baddeleyite-type HfO2, C_O-Ca_Hf complex, charge -1, spin 1/2, on the O site with 3 Hf at a mean 2.08 Å, about C1 symmetry, nucleus: Ca with 6 O at 2.20 to 2.41 Å, part of the defect, 2.93 Å from the atom with the most spin
functional: HSE06 hybrid DFT
remark: the isotropic part lacks core polarization
⁴³Ca Fermi contact coupling: 0.76 MHz
anisotropic ⁴³Ca hyperfine constant b (A∥ = a + 2b): -0.07 MHz

α-Al2O3, Ca_Al-Hf_Al complex, charge -1, spin 1/2, about C3 symmetry, nucleus: Ca with 6 O at 2.09 to 2.29 Å, part of the defect, 2.83 Å from the atom with the most spin
functional: DD-PBE0 on HSE06 geometries
remark: the isotropic part lacks core polarization
⁴³Ca Fermi contact coupling: -3.53 MHz
anisotropic ⁴³Ca hyperfine constant b (A∥ = a + 2b): -0.71 MHz